Calculated properties

## C₁₂H₄N₄S₃ in Pna2₁, under 4.5 GPa pressure
rVV10 results
lowest zone-center optical phonon frequency (negative if imaginary): 31.06 cm-1

## SrCu₂GeO₄ in I4̄2m
HSE results
remark: doubtful
calculated min. direct gap: 1.747 eV